GFN1-xTB (tight binding) gives Ga$_{2}$AlAs$_{3}$ [Cm, no. 8] (Cm atomic arrangement with 50% mixed pairs) a volume of 23 Å³/atom. LAK gives Ba2MgIrO6 [Fm-3m] a largest atomic spin magnetic moment of 1.659 μ_B. rev-vdW-DF2 predicts that SeBr [Aea2] (+0.8% biaxial strain in the (010) plane) (remark: doubtful) has a hole conductivity effective mass (directional harmonic mean) of 1.476 m_0. DFT (LDA) gives ZrTiSi$_{4}$ [Amm2, no. 38] a computed electronic band gap of 0.0 eV. DFT-PBE predicts that Sn₄SSeTe₂ [Pmm2, no. 25] has a density of 5.842 g/cc, an average nearest-neighbor distance of 2.985 Å, a lattice parameter along the a axis of 4.349 Å, a lattice constant b of 6.232 Å, a lattice parameter c of 8.822 Å and a mean distance between the tin site and the 6 closest atoms of 3.109 Å. DFT-PBE predicts that TcScCaSrO₆ [F-43m] (remark: doubtful: it includes the strain energy of another functional's geometry) has a formation enthalpy of -2.6 eV per atom. DFT-r2SCAN gives Y$_{2}$Sc$_{5}$N$_{7}$ [R$\bar{3}$m, no. 166] ((0001) in-plane biaxial strain of -0.75%) a volume of 12 Å³/atom. GFN1-xTB (tight binding) gives CSi$_{9}$ [I$\bar{4}$m2, no. 119] a Voigt–Reuss–Hill shear modulus of 52.35 GPa, an E$_{Hill}$ of 134.3 GPa, an elastic constant C$_{11}$ of 186.2 GPa, an elastic constant C$_{12}$ of 51.62 GPa, an elastic constant C$_{13}$ of 76.26 GPa and an elastic constant C$_{33}$ of 148.2 GPa.